With LDA, we obtain for Ga2TeS4 in C2/m a formation energy from the elements of -0.59 eV atom⁻¹.
Calculations on the (001) surface of AlAg3 in C2/c, #15 (11.7 Å film) with PBEsol yield a surface energy per unit area of 1.00 J/m2.
With r2SCAN, we obtain for the (001) surface of Cr6Rh5Pt in Immm (5.6 Å film) a net magnetic moment μ of 1.67 μB/atom.
With HISS, we obtain for MoW2TaP4 in P-6m2, #187 a calculated VBM–CBM gap of 0.00 eV.
Calculations on a neutral vacant scandium site (Va_Sc) (8-fold site) in Ga2ZnAgSc4 in R-3m, #166 (32-atom cell, from the pure elements) with r²SCAN+SOC (remark: doubtful: it includes the strain energy of another functional's geometry) yield a formation enthalpy of 2.00 eV.
Calculations on a neutral vacant antimony site (Va_Sb) (next to 1 Se and 5 Te) in a sheet of Sb6SeTe8 (30-atom cell, from the pure elements) with vdW-DF3-opt2 (remark: doubtful: it includes the strain energy of another functional's geometry) yield a formation enthalpy of 1.62 eV.
Calculations on a neutral vacant bromine site (Va_Br) (site 2 of 2) in cesium copper tribromide in I4/mmm, #139 (30-atom cell, from the pure elements) with MACE-MPA-0+D3(BJ) (machine-learned potential) yield a formation enthalpy of 1.07 eV.
With rMS-RPBEl, we obtain for the (101) surface of HfTi3Mn2 in P4/mmm (8.6 Å film) (remark: doubtful) a work function of 3.61 eV.
With PBEsol, we obtain for Re substituting for Si in diamond cubic Si in Fd-3m (1 in 32) (remark: doubtful) a total spin moment per cell of 0.330 Bohr magnetons and a max. atomic spin moment ms of 0.234 Bohr magnetons.
With r2SCAN, we obtain for Cu3Pt5 in P1, #1 an a of 4.688 angstrom, a unit cell dimension b of 4.698 angstrom and a unit-cell edge length c of 5.400 angstrom.
Calculations on Ti3Hf2Si4 in P21/c, #14 with AM05 (remark: doubtful: it includes the strain energy of another functional's geometry) yield a formation energy from the elements of -0.97 eV atom⁻¹.
Calculations on a (110)-cut slab of Ni2Sc3Mg2 (about 11 Å thick (on the ordered crystal's own axes)) with LDA yield a density of states N(E) averaged over approximately EF ± 0.2 eV of 1.116 states/eV per atom and a max. atomic spin moment ms of 0.000 Bohr magnetons.